Simulation summary

The (011) surface of KCuUS3 [Cmcm] (ending in Cu over 2 S) was studied in r2SCAN, where its surface energy γ equals 0.44 J m-2.
Within r2SCAN with HSE06 band edges, Mg(Al) in huntite-type YAl3(BO3)4 (at the chemical potential limit most favorable to the defect) (remark: further charges may be stable) is found to have a formation energy in the 0 charge state with the Fermi level at the valence band maximum of 1.63 eV and a formation energy in the -1 charge state with the Fermi level at the valence band maximum of 3.38 eV.
V(S) in Sr2ScGaS5 [Cmc2_1] (at (0, 0.29, 0.02), Wyckoff 4a) was studied in r2SCAN with HSE06 band edges (remark: further charges may be stable), where its full width at half maximum of the emission band at 300 K for hole capture at charge +1 equals 0.46 eV.
Within HSE06, W vacancy in YWN3 [P21/m] is found to have an acceptor level (-/0) above E_v of 2.19 eV and an acceptor level (-/0) below E_c of 0.20 eV.
B hopping between interstitial positions in wurtzite AlN (charge state +3) was studied in CCSD(T) embedded in RPA+ (remark: this method missed its lab check), where its hopping barrier within the (0 0 1) plane equals 1.19 eV.
The (011) surface of Sn(SeO3)2 [P21/c] (ending in O over Se and O) was studied in r2SCAN, where its filled surface-state level above E_v equals 1.04 eV, its lowest empty surface level below the bottom of the conduction band equals 0.41 eV and its scalar surface stress ½ Tr f (positive if tensile) equals 0.5 N/m.
Within HSE06, Sr2CoN2(0 0 1) surface [I4/mmm] (outermost layer Sr, subsurface N, from the bulk band edges) is found to have an electron affinity of 0.60 eV.
ZrNb5(0 0 1) surface [Cmmm] (outermost layer ZrNb2, subsurface 3 Nb) was studied in r2SCAN, where its work function equals 4.32 eV.